Simulation summary

| formula | symmetry | system | theory | remark | result |
|---|---|---|---|---|---|
| ordered Zr0.5Ti0.5SbBr | - | 2D slab, cell parameters taken from ZrTiAs2Br2 | DFT-PBEsol | doubtful | average DOS within approximately ±0.2 eV of the Fermi level 0.550 states/eV per atom |
| orthorhombic Nb3 P4 V1 | No. 25 | - | PET-OMat-S (machine-learned potential) | - | incompressibility 172 GPa |